Calculations on CaSb3 (P-1) with r2SCAN+rVV10 yield a 400–700 nm absorption cross section per volume of a sphere in water in the small-particle limit of 9.5 μm²/μm³ and a 700–1350 nm absorption cross section per volume of a sphere in water in the small-particle limit of 2.0 μm²/μm³. Calculations on TiAl28 (#217) with DFT (r2SCAN) yield a 400–700 nm absorption cross section per volume of a sphere in water in the small-particle limit of 3.3 μm²/μm³ and a 700–1350 nm absorption cross section per volume of a sphere in water in the small-particle limit of 0.90 μm²/μm³. With DFT (r2SCAN), we obtain for LaPd3Al2 (#63) a 400–700 nm absorption cross section per volume of a sphere in water in the small-particle limit of 21 μm²/μm³ and a 700–1350 nm absorption cross section per volume of a sphere in water in the small-particle limit of 4.8 μm²/μm³. With r2SCAN+rVV10, we obtain for PtAu2In2Bi2 (C2/m) a 400–700 nm absorption cross section per volume of a sphere in water in the small-particle limit of 13 μm²/μm³ and a 700–1350 nm absorption cross section per volume of a sphere in water in the small-particle limit of 3.3 μm²/μm³. With DFT (r2SCAN), we obtain for Ag2TeSe3 (#71) a 400–700 nm absorption cross section per volume of a sphere in water in the small-particle limit of 16 μm²/μm³ and a 700–1350 nm absorption cross section per volume of a sphere in water in the small-particle limit of 2.8 μm²/μm³. Calculations on RuIrO4 (#109) with DFT (r2SCAN) yield a 400–700 nm absorption cross section per volume of a sphere in water in the small-particle limit of 19 μm²/μm³ and a 700–1350 nm absorption cross section per volume of a sphere in water in the small-particle limit of 9.7 μm²/μm³. Calculations on Pd5ZnAl4 (#123) with DFT (r2SCAN) yield a 400–700 nm absorption cross section per volume of a sphere in water in the small-particle limit of 37 μm²/μm³ and a 700–1350 nm absorption cross section per volume of a sphere in water in the small-particle limit of 1.3 μm²/μm³. Calculations on LaMg8Al4 (#139) with DFT (r2SCAN) yield a 400–700 nm absorption cross section per volume of a sphere in water in the small-particle limit of 9.9 μm²/μm³ and a 700–1350 nm absorption cross section per volume of a sphere in water in the small-particle limit of 2.6 μm²/μm³. With DFT (r2SCAN), we obtain for Rh2ZnSn4 (#166) a 400–700 nm absorption cross section per volume of a sphere in water in the small-particle limit of 17 μm²/μm³ and a 700–1350 nm absorption cross section per volume of a sphere in water in the small-particle limit of 5.7 μm²/μm³. With DFT (r2SCAN), we obtain for CaLaCuSn (F-43m) a 400–700 nm absorption cross section per volume of a sphere in water in the small-particle limit of 17 μm²/μm³ and a 700–1350 nm absorption cross section per volume of a sphere in water in the small-particle limit of 6.6 μm²/μm³. With DFT (r2SCAN), we obtain for SrMgIr (Pnma) a 400–700 nm absorption cross section per volume of a sphere in water in the small-particle limit of 18 μm²/μm³ and a 700–1350 nm absorption cross section per volume of a sphere in water in the small-particle limit of 6.3 μm²/μm³. With DFT (r2SCAN), we obtain for SrIrGa (#12) a 400–700 nm absorption cross section per volume of a sphere in water in the small-particle limit of 16 μm²/μm³ and a 700–1350 nm absorption cross section per volume of a sphere in water in the small-particle limit of 8.5 μm²/μm³.